Computed values

Within r²SCAN+rVV10, the reaction Si-H + HCl → Si-Cl + H2 of one molecule with one Si-H bond in amorphous SiCN:H dielectric whose H atomic fraction is 21% (represented by Si₄₆N₃₂C₂₆H₂₈) (at one 1.49 Å bond picked for a low transition state and for a low product, with the attacked Si bonded to 1 H, 2 N and 1 C, and the leaving H to 1 Si, with the molecule beside it, before it reacts) (remark: the glass is a bond-switching model) is found to have a distance from the attacked Si to the leaving H of 1.48 Å, a distance from the attacked Si to the molecule's Cl of 4.27 Å, a distance from the molecule's Cl to the transferred H of 1.33 Å and a distance from the leaving H to the transferred H of 3.61 Å.
the gas-phase protolysis MoHCp2I + HI → MoCp2I2 + H2 was studied in transition-state theory with Eckart tunneling on ωB97M-V//ωB97X-D3(BJ) (remark: this method missed its lab check on rates), where its log10 of the reaction probability per collision (100 °C, high-pressure limit) equals -17.8, its log10 of the reaction probability per collision (200 °C, high-pressure limit) equals -14.8, its log10 of the reaction probability per collision (300 °C, high-pressure limit) equals -12.8 and its log10 of the reaction probability per collision (400 °C, high-pressure limit) equals -11.4.
Within rev-vdW-DF2, the surface reaction SiH₃Cl* → SiH₃* + Cl* on silicon-terminated NiSi₂(111) precovered with 5.2 CH₂CHCH₂/nm² (1.15 nm² surface supercell) (remark: this method missed its lab check on clean surfaces' barriers; the layer has a lower arrangement that the search missed; the surface itself rearranges; the layer rearranges into a higher form than its reference, and a lower one may exist; the search may have missed a lower arrangement of the layer; only an estimate, as no saddle converged) is found to have an energy of the transition state relative to the gas-phase reactant of 1.91 eV and an energy of the transition state less that on the clean surface, both relative to the gas of 1.65 eV.
O-doped 4H-SiC (P6₃mc, 1.56% of Si sites substituted, 7.6×10²⁰ cm⁻³) (neutral periodic dopants at a hexagonal site (4 C neighbours), undoped r2SCAN lattice, m site symmetry, no spin-orbit) was studied in TASK on r²SCAN geometries (remark: not checked against measurements; another form is close in energy, and other methods may prefer it), where its magnetic moment per dopant equals 2 μB, its magnetic moment on O equals 0.14 μB and its magnetic moment on O's neighbors equals 0.85 μB.
The band of the C-C stretch of CH3 bonded to C (2 modes per cell) at the reacting site before the step ZnEt* → Zn* + Et* (earlier: ZnEt2 dissociates at its bond to Et) on Ir(111) with no preadsorbed species (1.0 nm² supercell) was studied in r²SCAN+rVV10 (remark: such values missed their lab check in r2SCAN+rVV10; noisy force constants), where its harmonic wavenumber of the band's lowest mode equals 1003 cm-1 and its harmonic wavenumber of the band's highest mode equals 1022 cm-1.
Within transition-state theory on rev-vdW-DF2//r²SCAN+rVV10, the reaction GeH3SiH3(g) + H* → SiH3* + GeH4(g) (exchange with a surface group; the molecule's Si atom gives one of its own H atoms to the leaving group, and takes the surface's) at a surface Si atom on H-terminated Si(001)-(2×1) (2.36 nm² surface cell) (remark: not checked against measurements; a lower path may exist) is found to have a log10 of the rate constant of crossing the barrier in s⁻¹ (from the adsorbed state, 800 °C) of 4.4 and a log10 of the rate constant of crossing the barrier in s⁻¹ (from the adsorbed state, 1000 °C) of 5.8.
Bi on S's site in 1T-HfS2 (space group P-3m1) was studied in G0W0 from r²SCAN + r²SCAN+rVV10 relaxation energies (remark: not converged with the cell's size; spin-orbit coupling matters here, and is left out; a charge may not be stable; an unsure finite-size correction; not checked against measurements), where its transition level above valence band (+5/+4) equals 0.39 eV.
Ni on Si's site in Si2N2O (space group Cmc21) (net spin 4 μB at charge 0 and 3 μB at charge -1) was studied in DD-r²SCAN (remark: the spin is unsure; such values missed their lab check), where its emission width at 0 K (electron capture at charge 0) equals 0.66 eV and its emission width at 0 K (hole capture at charge -1) equals 0.60 eV.
An O atom (neighbours Ga at 1.82 Å (which has 4 O), Ga at 1.88 Å (4 O), In at 2.28 Å (6 O); 2.59 Å from the defect) at an O vacancy (charge 0; the missing O was bonded to 2 In and 1 Ga; nearest metals In at 1.7 Å, In at 2.1 Å, Ga at 2.4 Å, Ga at 3.1 Å and Ga at 3.4 Å) in non-crystalline InGaZnO₄ formed by cooling at 270 kelvin per picosecond (broadened by 1 eV, energy scale aligned to the experimental peak of ZnO) was studied in r²SCAN with a full core hole (remark: not checked against measurements; a learned potential made the glass; the structure isn't a minimum in HSE06), where its peak cross-section of the O K-edge absorption (1st of 3 peaks) equals 1.38 Mb, its peak cross-section of the O K-edge absorption (2nd of 3 peaks) equals 0.64 Mb and its peak cross-section of the O K-edge absorption (3rd of 3 peaks) equals 0.35 Mb.
the Al(C₂H₅)₃···Zn(C₂H₅)Cl product complex formed by gas-phase ligand exchange between Al(C₂H₅)₂Cl and Zn(C₂H₅)₂ (singlet spin state) was studied in PW6B95-D3(BJ)//ωB97X-D3(BJ) (remark: not checked against measurements), where its enthalpy at 298 K relative to the separated reactants equals -69.8 kJ/mol.
Within r²SCAN, a Ga atom (bonded to 4 O; 3.50 Å from the defect) at interstitial H (charge -1; as H on metal; nearest metals Ga at 1.5 Å, Ga at 2.5 Å, Ga at 2.8 Å, Ga at 3.2 Å and Ga at 3.4 Å) in amorphous Ga2O3 (remark: not checked against measurements; a learned potential made the glass; usually not the lowest form at this charge; without the cell's charged background, about 0.2 eV higher per unit of positive charge; with the core hole its sign may differ) is found to have an initial-state Ga 1s binding-energy shift (relative to its element's mean in the defect-free film) of -0.23 eV and an initial-state Ga 1s binding-energy shift (relative to the same atom without the defect) of -0.22 eV.
Within r²SCAN, monoclinic CoGe (space group C2/m) (remark: not checked against measurements) is found to have a product ρλ of resistivity and mean free path (constant mean free path, xx, along a) of 32.9 ×10⁻¹⁶ Ω m², a product ρλ of resistivity and mean free path (constant mean free path, yy, along b) of 6.05 ×10⁻¹⁶ Ω m², a product ρλ of resistivity and mean free path (constant mean free path, zz) of 18.5 ×10⁻¹⁶ Ω m², a product ρλ of resistivity and mean free path (constant mean free path, xz) of 0.560 ×10⁻¹⁶ Ω m² and a product ρλ of resistivity and mean free path (constant mean free path, averaged over directions) of 12.0 ×10⁻¹⁶ Ω m².